A sheet of WSnS2Te2 (Cm) (2 layers) was studied in rVV10, where its cleavage energy equals 0.48 J/m2.
A sheet of Ge2SSe (Pmc2_1) (3L) was studied in rev-vdW-DF2, where its cleavage energy equals 0.51 J/m2.
A sheet of TaSnPt2Se8 (Pm) (2L) was studied in r2SCAN+D3(BJ), where its cleavage energy equals 0.40 J/m2.
A sheet of Sn2TeS6 (P-31m) (1L) was studied in r2SCAN+D3(BJ), where its cleavage energy equals 0.28 J/m2.
A sheet of HfVSe3Te (Cm) (1L) was studied in rVV10, where its cleavage energy equals 0.40 J/m2.
A sheet of orthorhombic SiP2 (Pnma) (2L) was studied in MACE-MPA-0+D3(BJ) (machine-learned potential), where its cleavage energy equals 0.58 J/m2.
Within HSE06+D3, a sheet of Zr2Sn3S7Se3 (Cm) (1L) is found to have a cleavage energy of 0.21 J/m2.
A sheet of ScSb5Se3Te6 (Cm) (1L) was studied in HSE06+D3, where its cleavage energy equals 0.25 J/m2.
A sheet of TaPtS2Se2 (Cm) (2L) was studied in BEEF-vdW, where its cleavage energy equals 0.24 J/m2.
Within HSE06+D3, a sheet of YBiO2I2 (P4mm) (3L) is found to have a cleavage energy of 0.20 J/m2.
A sheet of In3GaSe3S (Pm) (1L) was studied in SevenNet-l3i5+D3(BJ) (machine-learned potential), where its cleavage energy equals 0.27 J/m2.
Within r2SCAN+D3(BJ), a sheet of SnGeS2Se2 (Cm) (1 layer) is found to have a cleavage energy of 0.30 J/m2.